First-principles data

| Compound | Symmetry | System | Theory | Remark | Formation energy [eV/atom] | experiment |
|---|---|---|---|---|---|---|
| Pt2CuZn | R-3m | - | r2SCAN | - | -0.32 | - |
| V4NiGa | Cmmm | - | PBEsol | - | -0.24 | - |
| Co2AgAl3 | P4/mmm | - | LDA | doubtful: it includes the strain energy of another functional's geometry | -0.49 | - |
| TiNi2Si3 | I4/mmm | - | PET-OMat-S (machine-learned potential) | - | -0.53 | - |
| VZn2CdGa3 | C2/m | - | PET-MAD-S 1.6 (machine-learned potential) | - | -0.05 | - |
| Cd4HgS4Se | Imm2 | - | r2SCAN | - | -0.70 | - |
| ZnSe (zinc selenide) | R3m | - | HSE06 | - | -0.87 | ZnSe (F-43m): formation enthalpy -159.1 kJ/mol (298 K) |
| Sr4ZnCdO6 | C2/m | - | MACE-MPA-0 (machine-learned potential) | - | -2.28 | - |
| BiSb5Se9 | P31m | - | rev-vdW-DF2 | - | -0.28 | - |
| Au3Ag4 | C2/m | - | optB86b-vdW | doubtful: it includes the strain energy of another functional's geometry | 0.00 | - |
| Mg3LaY2Ag3 | Amm2 | - | HSE06 | doubtful: it includes the strain energy of another functional's geometry | -0.29 | - |
| KAgRuCl6 | P312 | - | LDA | doubtful: it includes the strain energy of another functional's geometry | -0.97 | - |
| Fe5Pt4 | I4/mmm | - | PBEsol | - | -0.12 | - |
| Ba3HfTi2O9 | Amm2 | - | PBEsol | - | -3.34 | - |
| YScInN3 | Pmmn | - | PBEsol | - | -1.20 | - |
| Ca2HgI4 | R-3m | isolated sheet, 1 layer | rVV10 | - | -1.63 | - |